Calculated properties

Formula, Symmetry, System, Theory, Remark, Density of states N(E) averaged over approximately EF ± 0.2 eV [states/eV per atom]
HfTiVN3, P3m1, -, DFT-r2SCAN, -, 0.472
Mn2STe, R-3m, "+2.4% uniaxial strain along [0001], other dimensions held", DFT-PBEsol, doubtful, 0.264